Simulation summary

## Co atom inserted into amorphous ZrO2, +1 charge state, average over supercells
r²SCAN results
remark: a learned potential made the glass
Bader charge of Co (at the transition state of migration): 0.84 e
net spin moment (at the transition state of migration): 2 μB
distance from Co to its nearest atom (at the transition state of migration): 1.90 Å
strain energy of the glass (at the transition state of migration): 1.57 eV

## bare Co(0001), surface Co atom (bonded to H and 9 Co, and to C of the adsorbate; 0.1 Å above the adsorbate-free surface's top heavy atom) beside intact adsorbed AlEt3, coverage 1.19 per nm²
r2SCAN on r2SCAN+rVV10 geometries results
remark: partly dissociated, with a bond stretched by over 18%; at best metastable, as a reacted form is lower
Bader charge of Co (ground state): 0.07 e
Bader charge of Co (with the core hole, counting its charge): -0.04 e
local spin moment of Co (ground state): 1.80 μB
local spin moment of Co (with the core hole): 0.50 μB